{"compound": "HfSnPtS6", "system": "point defect Al_{Pt} in a sheet, site fraction 1/4", "method": "r2SCAN", "substitution energy [eV]": -0.7}
{"compound": "Mg6Sn5Bi", "space_group": "Immm", "system": "(001) face, 21.7-Å-thick slab", "method": "HSE06", "work function [eV]": 3.9}
{"compound": "MgZn3SeTe3", "space_group": "Cm", "system": "point defect Mg_{Zn}^{0} (next to 1 Se and 3 Te), relative to the pure elements, supercell of 32 atoms", "method": "r2SCAN", "defect formation energy [eV]": -1.0}
{"compound": "BaSrCuGe", "space_group": "R3m", "system": "(11-20) surface, 6.5 Å film", "method": "HSE06", "work function [eV]": 2.6}
{"compound": "vacancy-ordered double perovskite Rb2ZrCl6", "system": "point defect V_{Rb}^{0}, supercell of 36 atoms", "method": "r2SCAN+D3(BJ)", "largest spin moment on one atom [μB]": 0.041}
{"compound": "eulytite-type Bi4Ge3O12", "method": "OFR2", "computed widest gap near the Fermi level [eV]": 3.714, "computed gap between filled and empty levels [eV]": 3.714, "experiment": "band gap = 4.1 eV (eulytite, 298 K, approximate)"}
{"compound": "Ge4SiC", "space_group": "I-4m2", "system": "point defect Ga_{Ge} (next to 2 C and 2 Ge), site fraction 1/20", "method": "HSE06", "density of states within about 0.4 eV of the Fermi level [states/eV per atom]": 0.104}
{"compound": "TaWMo4Al2", "space_group": "R-3m", "method": "PET-MAD-S 1.6 (machine-learned potential)", "volume [Å³ per atom]": 16}
{"compound": "In2AlSb3", "space_group": "Pmmn", "system": "(100) face, 5.0-Å-thick slab", "method": "PBEsol", "remark": "doubtful", "density of states within about 0.2 eV of the Fermi level [states/eV per atom]": 0.300}
{"compound": "Ba2PoMnO6", "space_group": "Fm-3m", "system": "neutral Mn-on-Po antisite, 40-atom cell", "method": "PBEsol+SOC", "remark": "not the ground state", "net spin moment of the cell [μB]": 15.03, "largest spin moment on one atom [μB]": 2.947, "largest orbital moment on one atom, in size [μB]": 0.040}
{"compound": "CaMg4Au2", "space_group": "P4_2/mnm", "system": "(001) face, 6.7-Å-thick slab", "method": "HSE06", "work function [eV]": 3.5}
{"compound": "Co2Pt", "space_group": "I4/mmm", "system": "(110) surface, 9.3 Å film", "method": "HISS", "remark": "doubtful: it includes the strain energy of another functional's geometry", "surface energy [J/m²]": 1.3}
{"compound": "BaSr3Zn2", "space_group": "C2/m", "system": "(110) surface, 12.8 Å film", "method": "PBEsol", "density of states within about 0.2 eV of the Fermi level [states/eV per atom]": 1.218}
{"compound": "In3AlAsSb3", "space_group": "C2", "system": "point defect Al_{As}^{0}, supercell of 48 atoms", "method": "r2SCAN", "mean outward shift of the defect site's first shell of neighbours [Å]": -0.011, "largest shift of a host atom [Å]": 0.064}
{"compound": "MgHgZnTe3", "space_group": "Cm", "system": "(010) face, 6.7-Å-thick slab", "method": "r2SCAN", "electron affinity [eV]": 3.5}
{"compound": "InAl4P2Sb3", "space_group": "Cm", "method": "PBEsol", "energy of formation [eV per atom]": -0.2}
{"compound": "Cr3CoTe8", "space_group": "C2/m", "system": "2D sheet, 1 monolayer", "method": "LDA", "net moment [μB per atom]": 0.6}
{"compound": "VB3", "space_group": "C2/m", "method": "revTPSS", "density of states within about 0.4 eV of the Fermi level [states/eV per atom]": 0.185}
{"compound": "HfNb2Ti3C6", "space_group": "C2/m", "system": "point defect Si_{C} (site 2 of 2), site fraction 1/18", "method": "LDA", "density of states within about 0.4 eV of the Fermi level [states/eV per atom]": 0.299}
{"compound": "Ni2Pd3AuZn6", "space_group": "I4mm", "method": "r2SCAN", "shear modulus (Hill average) [GPa]": 48.94, "Young's modulus (Hill average) [GPa]": 133.1, "Poisson's ratio (Hill average)": 0.360, "longitudinal speed of sound in a polycrystal [km/s]": 4.595, "transverse speed of sound in a polycrystal [km/s]": 2.152, "elastic Debye temperature [K]": 303.4}
{"compound": "Na2ZnSn2S6", "space_group": "Fdd2", "system": "Sb substituting for Sn, 1 in 8", "method": "r2SCAN", "remark": "doubtful: the cell, or its vacuum, may be too small for this result", "mean distance from the doped site to its 4 nearest neighbours [Å]": 2.517}
{"compound": "Cu4In4Se7S", "space_group": "Imm2", "method": "HSE06", "median energy of the optical transitions [eV]": 4.929}
{"compound": "SnPtS3Te", "space_group": "P3m1", "system": "neutral Sn vacancy, 24-atom cell", "method": "rev-vdW-DF2", "density of states within about 0.4 eV of the Fermi level [states/eV per atom]": 0.215}
{"compound": "In4AlP2Sb3", "space_group": "Cm", "system": "(010) surface, 4.4 Å film", "method": "HSE06", "computed band gap [eV]": 2.0}